Simulation summary

| crystal | symmetry | system | method | mean-field Néel temperature by the fit to orders in HSE06 [K] | Curie-Weiss temperature by the fit to orders in HSE06 [K] | magnon bandwidth by the fit to orders in HSE06 [meV] | magnon speed by the fit to orders in HSE06 [km/s] |
|---|---|---|---|---|---|---|---|
| LaMoO3 | Pnma | transition: Néel | HSE06 fit to orders | 557 | -580 | 96 | 36.7 |